Simulation summary

HSE06-D3(BJ)//r²SCAN+rVV10 predicts that the reaction O-H* + O-La(iPrCp)2* → (O)2La(iPrCp)* + iPrCpH (later ligand exchange; following O-H* + La(iPrCp)3 → O-La(iPrCp)2* + iPrCpH; the grafted La is bonded to one O and two OH of the surface) on hydroxylated hexagonal La2O3(0001) surface with 10.0 OH/nm² (1.20 nm² simulation cell) (remark: r2SCAN+rVV10 missed its lab check on barriers) has an activation barrier of 1.01 eV, a reverse barrier (from the adsorbed products) of 0.11 eV and an overall barrier (largest rise from any state to a later one, desorption included) of 2.08 eV. HISS gives a Si dangling bond (backed by three N) with added Br near the interface of SiO2 on Si3N4 (6.8 Å into the amorphous Si3N4 from interface 1) (remark: one site in one model; a metastable level in HSE06; the glass itself may hold the carrier; a lower structure may be missing; the same calculation in HSE06 missed its lab check) a transition level above valence band of amorphous Si3N4 (+1/0) of 0.76 eV. HISS gives interstitial-type O defect near the boundary of non-crystalline Al2O3 on non-crystalline InGaZn4O7 (0.1 Å inside a-Al2O3 from interface 1, coordinated by 2 O (q = +2) or by 2 Al and 3 Zn (q = -2)) (remark: one site in one model; a metastable level in HSE06; the glass itself may hold the carrier; not converged with the cell's size; its depth differs with its charge; the same calculation in HSE06 missed its lab check) a transition level above valence band of amorphous InGaZn4O7 (+1/0) of 0.98 eV. r²SCAN predicts that Au on C's site in Mo2C (Pbcn) (remark: not checked against measurements) has a solution energy (against bulk Au and diamond) of 6.77 eV. ωB97M-V//r²SCAN+rVV10 predicts that the reaction NiH2* → Ni vacancy + NiH2(g) at a top Ni atom (originally bonded to 5 F) on (110) surface of NiF2 (in-plane supercell area: 1.20 nm2) (remark: not checked against measurements; another spin state is close in energy) has a desorption energy of the etch product of 4.82 eV. HSE predicts that the nitrogen–germanium complex (N_O–Ge_Si) in α-quartz silica (P3_221, #154) (minimum-energy configuration at every charge state) (remark: not checked against measurements) has a relaxation volume (charge 0) of 4.2 Å³. PBE0-D3(BJ)/SMD//B3LYP-D4 with 12 explicit outer waters gives the aqueous reaction [Mg(H2O)6]2+ + C10H12N2O84- ⇄ [Mg(C10H12N2O8)(H2O)]2- + 5 H2O (ligand, in any protonation state: ethylenediaminetetraacetate) (remark: the same calculation in ωB97M-V/SMD missed its lab check; the method's mean absolute error on like measurements is 3.3 log units) a log10 of the binding constant at 25 °C of 27.1. HSE06 ΔSCF on r²SCAN geometries gives cadmium on the gallium site (Cd_Ga) in CuAu-I ordered InGaAs2 (In and Ga in alternate (001) planes (the real alloy is mostly random), charge -1, atom: As with 1 Ga at 2.42 Å, 2 In at 2.59 Å and 1 Cd at 2.62 Å, 2.6 Å from the defect) (remark: such values missed their lab check; one k-point can split like atoms by about 0.3 eV) a core-level As 3d binding-energy shift (relative to the perfect crystal) of -0.55 eV. r²SCAN predicts that the lithium–beryllium complex (Li_i–Be_Ga) in beta-gallium oxide (q = 0, 4-coordinate Ga site, point group Cs) has a mean distance from Be to 3 O neighbours (for the defect's Be) of 1.566 Å, a bond length Li-O (the shortest at the defect) of 1.775 Å and a net spin moment of 0 μB. RPBE-D3//r²SCAN+rVV10 gives AlEt3 adsorbed on Si(100)-(2×1), with one NH2 and one H on each dimer, and every NH2 on the same side of the row (undissociated, 0.85 molecules/nm²) (remark: not checked against measurements; counts from the monomer, though the vapour can be largely dimers) an adsorption energy (negative if bound) of -1.34 eV. r²SCAN gives Pt at the symmetric [1-100] tilt grain boundary with (11-22) boundary plane in hcp Ru (Ru substitutional site, 1.2 Å off the boundary plane, 1 solute/0.95 nm²) (remark: this method missed its lab check) a segregation energy from a substitutional site in bulk Ru (negative if bound) of -0.07 eV. r²SCAN gives an O atom (bonded to 1 Ga and 2 Zn; 3.15 Å from the defect) at an O vacancy with one H 2.8 Å away (charge -1; as H on metal; the missing O was bonded to 2 Ga and 2 Zn; the metals nearest to the vacant site are Ga at 1.5 Å, Ga at 1.6 Å, Zn at 2.5 Å, Zn at 2.8 Å and Ga at 3.6 Å) in amorphous InGaZnO4 of low density (5.24 g/cm³) (remark: such values missed their lab check; a learned potential made the glass; metals trap two of the electrons, and in HSE06 such forms are almost never as stable as charge +1) a quadrupole coupling C_Q of ¹⁷O of -3.90 MHz and a field-gradient asymmetry η of 0.84. r²SCAN gives chlorine at an interstitial site (Cl_i) in intermetallic Ni2Al3 (P-3m1, #164) (most stable site, Cl next to 4 Al, host Ni displaced off the lattice sites) a shortest Cl-Al distance of 2.15 Å and a distance of Cl from the nearest ideal Ni site (a vacated one) of 0.85 Å. LAK on r²SCAN geometries gives an In atom (bonded to 5 O at 2.06 to 2.17 Å) in amorphous mixed oxide of indium, gallium and zinc in the atomic proportions 3:1:1 (quenched sample no. 5, free of defects) (remark: such values missed their lab check, which had only other elements; a learned potential made the glass; the sign means little, as η is near 1) a quadrupole coupling C_Q of ¹¹⁵In of -178 MHz. r²SCAN predicts that manganese diffusion via vacancies in Mo3Si (trimolybdenum silicide) (Pm-3n, #223) (occupying the Mo lattice site, associated with a missing Mo atom) (remark: not checked against measurements; an upper bound; activation energies built on it missed their lab check) has a migration barrier (in all three dimensions) of 2.75 eV and a top of the highest hop in which the guest moves (above the lowest guest-vacancy pair) of 2.01 eV. HSE06 on r²SCAN geometries gives a Zn atom (neighbours O at 1.95, 1.95 and 2.03 Å; H at 1.63 Å; nearest metal Zn at 2.70 Å; 1.63 Å from the defect) at an O vacancy holding one H (charge +1; as H on metal; the missing O was bonded to 2 In and 2 Zn; nearest metals Zn at 1.9 Å, Zn at 2.0 Å, In at 2.2 Å, In at 2.4 Å and Ga at 3.3 Å) in amorphous mixed oxide of indium, gallium and zinc in the atomic proportions 5:1:3 (remark: such values missed their lab check; a learned potential made the glass) a quadrupole coupling C_Q of ⁶⁷Zn of -18.2 MHz and a field-gradient asymmetry η of 0.60. r²SCAN+rVV10 gives a bilayer of GaSe-type GaInS2 (S-In-Ga-S from the bottom) on SnS2 in AbC CaaC stacking (stacking sequence read from the bottom up, capital letters denote anions, lattice-matched by strain) (remark: not checked against measurements) an energy relative to AbC AbbA stacking of 68.15 meV per unit cell, an interlayer spacing between the facing atomic planes of 3.748 Å and an electrostatic potential step (vacuum above minus below) of 412.5 mV. G0W0@ωB97X-D3(BJ)//ωB97X-D3(BJ) gives gaseous GaMe2Et (name: ethyldimethylgallium) a binding energy of occupied level 1 (counted from the highest, with levels of like energy grouped) of 9.3 eV. r²SCAN predicts that helium diffusing interstitially in CoSi (cobalt monosilicide) (P2_13, #198) (at the highest-energy saddle point for 3D diffusion, He coordinated by 1 Co and 1 Si) (remark: rough, from a coarse k-mesh) has a relaxation volume of 10.2 Å³. RPBE on r²SCAN geometries gives zirconium diffusion via vacancies in MoN (molybdenum mononitride) (Pnma, #62) (on the Mo site, paired with a V_Mo, axes b < c < a) (remark: not checked against measurements; the perfect host can distort, which makes this less sure; a structure wasn't relaxed in its final electronic state) a solute-vacancy binding energy (positive if they attract) of 0.54 eV. r²SCAN gives a Zn atom (bonded to 4 O; 3.97 Å from the defect) at an O vacancy (charge +2; the missing O was bonded to 3 In and 1 Zn; nearest metals Zn at 2.1 Å, In at 2.4 Å, In at 2.5 Å, In at 3.0 Å and Zn at 3.7 Å) in a-In-Zn-O (cation ratio In:Zn = 2:1) (remark: not checked against measurements; a learned potential made the glass; includes a lasting rearrangement of the glass; without the cell's charged background, about 0.2 eV higher per unit of positive charge; with the core hole its sign may differ) an initial-state Zn 1s binding-energy shift (relative to its element's mean in the defect-free film) of -0.28 eV and an initial-state Zn 1s binding-energy shift (relative to the same atom without the defect) of -0.05 eV. r²SCAN+rVV10 predicts that cleavage fracture on (001) planes in P (phosphorus) (Cmce, #64) (black-phosphorus type, axes a < c < b, cleaved between planes 0.76 Å apart) has a rigid separation energy (at a rigid opening of 0.15 Å) of 0.032 J/m², a rigid separation energy (at a rigid opening of 0.3 Å) of 0.122 J/m², a rigid separation energy (at a rigid opening of 0.45 Å) of 0.258 J/m², a rigid separation energy (at a rigid opening of 0.6 Å) of 0.423 J/m², a rigid separation energy (at a rigid opening of 0.75 Å) of 0.600 J/m² and a rigid separation energy (at a rigid opening of 0.8 Å) of 0.660 J/m². r²SCAN+rVV10 on rescaled PBEsol geometries predicts that the A step (close-packed, with a square microfacet) on the N-ended (111) surface of TiN (Fm-3m) (unreconstructed, one layer high) (remark: not checked against measurements; run without spin, though a magnetic state lies lower; the unreconstructed terrace may be unstable against steps; a single point with large forces left, so relaxing it would change the energy; fitted to a few narrow terraces) has a step-step repulsion coefficient A (in an energy per length of A/w² for terraces of width w) of 2052 meV Å. harmonic transition-state theory on optB88-vdW//rev-vdW-DF2 gives Ni(N,N'-diisopropylacetamidinate)2* → Ni(CH3CH(CH3)NC(CH3)NC(CH3)CH3)(N,N'-diisopropylacetamidinate)* + H* on Al/Ni-terminated NiAl(110) precovered with 1.8 CH3CH(CH2)CH3 per nm² (1.64 nm² cell, iPr-amd: N,N'-diisopropylacetamidinate) (remark: the same calculation in rev-vdW-DF2 missed its lab check on clean surfaces' barriers; any barrier to entering the layer is left out; may be too fast, as any rise to the separated fragments isn't counted) a log10 of the reaction probability per collision from the gas (300 °C, if the layer doesn't block it) of -0.1. rev-vdW-DF2 gives manganese interstitial embedded in the layer of an unsupported 2H-MoSe2 monolayer (remark: the same atoms are lower as another defect; not checked against measurements) a formation energy when neutral (from α-Mn) of 3.04 eV. PW6B95-D3(BJ)//ωB97X-D3(BJ) predicts that the abstraction RhH(CO)4(g) + F(g) → Rh(CO)4(g) + HF(g) (remark: the same calculation in ωB97M-V missed its lab check on activation energies) has an activation enthalpy at 298 K (from separated reactants, doublet path) of -118.7 kJ/mol. HSE gives the tantalum–magnesium complex (Ta_Hf–Mg_Hf) in monoclinic hafnium oxide (P2_1/c, #14) (charge -2, spin 1/2, about C1 symmetry, nucleus: O with 1 Hf at 1.97 Å, 1 Ta at 1.99 Å and 1 Mg at 2.15 Å, 1.99 Å from the atom with the most spin) an isotropic ¹⁷O hyperfine coupling a of 5.21 MHz, an axial ¹⁷O hyperfine coupling b (A∥ = a + 2b) of -3.79 MHz, a quadrupole coupling eQVzz/h of ¹⁷O of -1.82 MHz, a field-gradient asymmetry η of 0.86, a net spin on the atom (in its Voronoi cell) of 0.040 electrons and a net s spin on the atom (in its PAW sphere) of -0.001 electrons. r²SCAN gives an additional tungsten atom in the amorphous SiO2 matrix (charge state +1, averaged over the lowest-energy site in each cell) (remark: this method missed its lab check; a learned potential made the glass) a distance from W to its nearest atom of 1.88 Å. harmonic transition-state theory on optB88-vdW//rev-vdW-DF2 predicts that the surface reaction Ta(CH3)3(NH3)Cl2* → Ta(CH3)3Cl2* + NH3* on the N termination of ε-phase TaN(10-11) (remark: the same calculation in rev-vdW-DF2 missed its lab check on barriers) has a log10 of the forward rate constant in s⁻¹ (200 °C) of 9.7, a log10 of the forward rate constant in s⁻¹ (300 °C) of 10.7, a log10 of the forward rate constant in s⁻¹ (400 °C) of 11.3 and a log10 of the backward rate constant in s⁻¹ (300 °C, per site at unit coverages) of -0.2. r²SCAN+rVV10 gives tetragonal (P42/nmc) Hf0.25Zr0.75O2 with Mg on 6.25% of the cation sites and compensating vacancies on 3.12% of the O sites (stress-free, one quasi-random Zr23Hf7Mg2O62 cell) an effective coordination number of Mg of 5.0, a mean bond length of Mg of 2.065 Å, an effective coordination number of Zr of 6.7, a mean bond length of Zr of 2.151 Å, an effective coordination number of Hf of 6.6 and a mean bond length of Hf of 2.133 Å. r²SCAN on HSE06 geometries gives iron at an interstitial site (Fe_i) in GaAs (gallium arsenide) (charge +1, spin 3/2, about C3v symmetry, nucleus: As with 4 Ga at 2.47 to 2.49 Å and 1 Fe at 2.88 Å, 2.88 Å from the atom with the most spin, mean of 3 alike) a quadrupole coupling eQVzz/h of ⁷⁵As of 33.9 MHz and a net spin on the atom (in its Voronoi cell) of -0.009 electrons. r²SCAN+rVV10//rev-vdW-DF2 gives *SiCl3N(CH3)2 → *SiCl2N(CH3)2 + *Cl on the Si/Ti-terminated Ti5Si3(0001) facet (remark: not checked against measurements; run without spin, with rev-vdW-DF2's change with spin added; the program warned about an electronic state) a reaction energy (each species adsorbed separately) of -4.13 eV.